Simulation summary

CdSnO2, ultrathin sheet, constrained to the PbSnO2 lattice by PBE → mean distance to the nearest neighbour 2.140 Å, height between the outermost atoms 2.001 Å, mean distance from the Cd site to its 4 nearest neighbours 2.259 Å
ordered W0.25Mo0.75Te2 in Imm2, no. 44, +1% strain along [100], no Poisson relaxation by rev-vdW-DF2 → mean distance to the nearest neighbour 2.732 Å, shortest distance from W to its first shell of neighbours 2.733 Å, longest distance from W to its first shell of neighbours 2.741 Å
Ba3Au2 in R-3, no. 148, +2% equibiaxial strain in (0001), other strain components zero by PBEsol → mean distance to the nearest neighbour 3.282 Å, shortest distance from Au to its first shell of neighbours 3.166 Å, longest distance from Au to its first shell of neighbours 3.978 Å
GeVCSn in P3m1, no. 156, constrained to the GeTaCSn lattice by PBEsol → mean distance to the nearest neighbour 2.150 Å, mean distance from the V site to its first shell of neighbours 1.910 Å
CdMnSe2 in R-3m, +1.5% uniaxial strain along [0001], other dimensions held by PBE → mean distance to the nearest neighbour 2.774 Å, shortest distance from Se to its first shell of neighbours 2.737 Å, longest distance from Se to its first shell of neighbours 2.884 Å
beta-gallia, sheared by +2.25% between the [001] and [010] axes by PBEsol → mean distance to the nearest neighbour 1.867 Å, shortest distance from O to its first shell of neighbours 1.840 Å, longest distance from O to its first shell of neighbours 2.107 Å
ahrensite (ferrous orthosilicate), +3% equibiaxial strain in (001), other strain components zero by PBE → mean distance to the nearest neighbour 1.813 Å, shortest distance from Si to its first shell of neighbours 1.683 Å, longest distance from Si to its first shell of neighbours 1.683 Å
ordered W0.5Mo0.5PAs in Cm, no. 8, +2% strain along [001], no Poisson relaxation by PBEsol → mean distance to the nearest neighbour 2.370 Å, shortest distance from W to its first shell of neighbours 2.475 Å, longest distance from W to its first shell of neighbours 2.603 Å
Ba2HfRuO6 in P4/mmm, no. 123, +1.6% equibiaxial strain in (001), other strain components zero by r2SCAN (remark: not the ground state) → mean distance to the nearest neighbour 2.213 Å, shortest distance from Ba to its first shell of neighbours 2.866 Å, longest distance from Ba to its first shell of neighbours 2.970 Å
HfMoN2F2 in P-4m2, on the lattice of HfZrN2F2 by PBEsol → mean distance to the nearest neighbour 2.171 Å, mean distance from the Mo site to its 8 nearest neighbours 2.216 Å
NbReS4, ultrathin sheet by PBEsol → mean distance to the nearest neighbour 2.389 Å, height between the outermost atoms 3.190 Å, lattice constant a 3.165 Å, lattice constant b 5.485 Å, mean distance from the Re site to its 6 nearest neighbours 2.382 Å
LiMg6GaO8 in P4/mmm, +2% uniaxial strain along [110], other dimensions held by PBE → mean distance to the nearest neighbour 2.048 Å, shortest distance from O to its first shell of neighbours 1.923 Å, longest distance from O to its first shell of neighbours 2.322 Å
rhombohedral Ni3Se2 in R32, -1.5% biaxial strain in the (0001) plane, other dimensions held by PBEsol → mean distance to the nearest neighbour 2.305 Å, shortest distance from Se to its first shell of neighbours 2.305 Å, longest distance from Se to its first shell of neighbours 2.359 Å
NaLaTi2O6 in I-42m, -2.25% uniaxial strain along [001], other dimensions held by PBEsol → mean distance to the nearest neighbour 2.031 Å, shortest distance from Ti to its first shell of neighbours 1.905 Å, longest distance from Ti to its first shell of neighbours 1.945 Å
spinel CdY2Se4, sheared by +0.75% between the [110] and [001] axes by r2SCAN → mean distance to the nearest neighbour 2.726 Å, shortest distance from Se to its first shell of neighbours 2.671 Å, longest distance from Se to its first shell of neighbours 2.860 Å
bct Sn in I4/mmm, +2.4% biaxial strain in the (110) plane, other dimensions held by r2SCAN → mean distance to the nearest neighbour 3.354 Å, shortest distance from Sn to its first shell of neighbours 3.354 Å, longest distance from Sn to its first shell of neighbours 3.572 Å